Simulation summary

a 2-atom Pt cluster on Al(111), lowest flat-lying form
functional: r2SCAN+rVV10
minimum Pt–Pt distance within the cluster: 2.85 Å
minimum distance to surface Al atoms: 2.32 Å
net spin magnetisation of the cluster by Hirshfeld partitioning: 0.0 μB
adhesion energy of the cluster to the support, without cluster relaxation energy (positive = attractive): 10.76 eV

Pt_4/h-BN monolayer, lowest flat-lying form
functional: r2SCAN+rVV10
remark: the flat form may be barely stable, or a saddle
minimum Pt–Pt distance within the cluster: 2.47 Å
minimum distance to surface N atoms: 2.02 Å
overall charge state of the cluster from Bader charge analysis: -0.21 e
net spin magnetisation of the cluster by Hirshfeld partitioning: 1.9 μB
adhesion energy of the cluster to the support, without cluster relaxation energy (positive = attractive): 1.33 eV

Pt_2 cluster on monolayer MoS2, lowest heaped or upright form
functional: r2SCAN+rVV10
minimum Pt–Pt distance within the cluster: 2.36 Å
minimum distance to surface S atoms: 2.36 Å
overall charge state of the cluster from Bader charge analysis: -0.02 e
net spin magnetisation of the cluster by Hirshfeld partitioning: 1.6 μB
adhesion energy of the cluster to the support, without cluster relaxation energy (positive = attractive): 2.19 eV

Pt2 cluster adsorbed on clean AlN(10-10), lowest heaped or upright form
functional: r2SCAN+rVV10
minimum Pt–Pt distance within the cluster: 2.33 Å
minimum distance to surface N atoms: 2.05 Å
overall charge state of the cluster from Bader charge analysis: -0.40 e
net spin magnetisation of the cluster by Hirshfeld partitioning: 1.9 μB
adhesion energy of the cluster to the support, without cluster relaxation energy (positive = attractive): 3.53 eV

a 3-atom Pt cluster on monolayer 1T-SnS2, lowest form found, including any reaction with the surface
functional: r2SCAN+rVV10
remark: it reacts with the surface, and a lower structure may well be missing
minimum Pt–Pt distance within the cluster: 2.63 Å
minimum distance to surface S atoms: 2.39 Å
overall charge state of the cluster from Bader charge analysis: 0.02 e
net spin magnetisation of the cluster by Hirshfeld partitioning: 0.0 μB
adhesion energy of the cluster to the support, without cluster relaxation energy (positive = attractive): 10.08 eV

a 3-atom Pt cluster on TiN(111), with a full layer of NH in the places of the next N, lowest flat-lying form
functional: r2SCAN+rVV10
remark: an idealized termination
minimum Pt–Pt distance within the cluster: 2.38 Å
minimum distance to surface H atoms: 1.90 Å
overall charge state of the cluster from Bader charge analysis: -0.81 e
net spin magnetisation of the cluster by Hirshfeld partitioning: 2.0 μB
adhesion energy of the cluster to the support, without cluster relaxation energy (positive = attractive): 3.05 eV

4-atom platinum cluster on the (110) surface of tungsten, lowest heaped or upright form
functional: r2SCAN+rVV10
minimum Pt–Pt distance within the cluster: 2.56 Å
minimum distance to surface W atoms: 2.52 Å
overall charge state of the cluster from Bader charge analysis: -2.34 e
net spin magnetisation of the cluster by Hirshfeld partitioning: 0.0 μB
adhesion energy of the cluster to the support, without cluster relaxation energy (positive = attractive): 16.12 eV

Pt6 cluster adsorbed on the bare WC(0001) surface with W termination, lowest heaped or upright form
functional: r2SCAN+rVV10
minimum Pt–Pt distance within the cluster: 2.59 Å
minimum distance to surface W atoms: 2.57 Å
overall charge state of the cluster from Bader charge analysis: -3.49 e
net spin magnetisation of the cluster by Hirshfeld partitioning: 0.0 μB
adhesion energy of the cluster to the support, without cluster relaxation energy (positive = attractive): 23.17 eV